DFT results

At the HSE06 level, KHo₂CuSe₄ in Cmcm shows a lattice thermal conductivity (LTC) along the highest-LTC direction, HSE06-BTE, 300 K of 2.57 W m-1 K-1.

According to HSE06, Hg₂CdS₃ in Cc has a theoretical energy gap of 0.92 eV.

According to r²SCAN, ScHf₂NbCo₈(112̄0) surface in R3m has a surface formation energy of 2.51 J/m^2.

According to phonons at Γ and the response to a field (r²SCAN), CsSn2(AsO4)3 in R-3 (temperature: 900, bands: hse06, carriers: holes, doping: 19) has a total (electronic + ionic) dielectric constant passed to AMSET of 7.6 and an effective polar optical phonon energy of 52 meV.

According to derived from AMSET without the carriers' screening of phonons (r²SCAN's bands fitted to HSE06's, with spin-orbit coupling), and from the phonons' Boltzmann equation (r²SCAN), MgHgTe₂ in I4̄2d (temperature: 900, bands: hse06, carriers: electrons, doping: 19) has a peak n-type ZT at 900 K with the lattice thermal conductivity scaled from 300 K of 0.801.

According to r²SCAN, MnFeAl₄(110) surface in P4/mmm has a vacuum work function of 4.35 eV.

According to r²SCAN0, PrHfF₇ in P2₁ (remark: 4f levels left out) has a theoretical energy gap of 10.42 eV.

At the r²SCAN level, Nb₅Al₂C₃ in R3̄m shows a signed spin polarisation of the current (majority +, minority −) of 0.00 %, a minimum plasma frequency over all directions of 1.27 eV, a largest principal plasma frequency of 3.94 eV, a bulk resistivity times mean free path, ρ0λ of 22.8 10⁻¹⁶ Ω m², a ρ0λ along the optimal transport axis of 16.2 10⁻¹⁶ Ω m² and a worst-axis ρλ product of 117.9 10⁻¹⁶ Ω m².